Formula, Space group, Functional, Formation energy per atom [eV/atom]
Tm2SiO5, P2_1/c, r²SCAN, -3.71
Li2SnTeO6, Pnn2, r²SCAN, -1.75
HfBi, Cmcm, vdW-DF-cx, -0.25
Nd2CoPtO6, P2_1/c, r²SCAN+U, -2.44
Na2In2GeS6, Cc, HSE06+D3, -0.89
CuHgInTe3, Cm, r²SCAN, -0.31
Bi4TeS5, C2/m, r²SCAN+rVV10, -0.29
Sr6HfO8, Fm-3m, r²SCAN, -3.18
orthorhombic LaGaO3, -, r²SCAN, -2.97
Bi2O2(SO3), Pc, r²SCAN, -1.34
Rb2BaPt2(CN)8, P4/mmm, r²SCAN, -0.28
ScIr3B2, P6/mmm, GGA-PBEsol, -0.62
Ba10Sb4O3, I4/mmm, r²SCAN, -1.77
Nb2SiC, P6_3/mmc, r²SCAN, -0.61
BaSrZrNbO6, F-43m, HSE, -3.11
Cu2GeO3, Cmc2_1, r²SCAN, -1.01